Formula; Symmetry; System; Theory; Median mean free path of heat-carrying phonons [nm]; Median group velocity vg of the heat carriers [km/s]; Median heat-carrier lifetime [ps]
barium cobalt arsenate (BaCo2(AsO4)2); R-3; T = 600 K; r2SCAN+U; 5.9; 2.4; 2.3
RbMnSb; P4/nmm; T = 300 K; r2SCAN+rVV10; 27; 1.6; 16
BaZn2Si2O7; Cmcm; T = 600 K; r²SCAN; 11; 2.3; 4.0
NiRuSbO6; P-31c; T = 600 K; r2SCAN+U; 24; 3.3; 5.1
MnPt3O6; Cmmm; T = 600 K; r2SCAN+U; 61; 2.9; 16
CaTa2O3(PO4)2; C2/c; T = 300 K; r²SCAN; 22; 2.8; 8.6
NaAl(AsO4)F; C2/c; T = 300 K; r²SCAN; 23; 3.5; 5.4
ordered MgSiAs1.5P0.5; C2; T = 300 K; r²SCAN; 220; 3.1; 62